crystal	space group	case	method	E_strain [meV/atom]	mean biaxial stress (tension positive) [GPa]
InGaAlP3	P3m1	+2% biaxial strain in (10-10), no Poisson relaxation	GFN1-xTB (tight binding)	9.181	3.054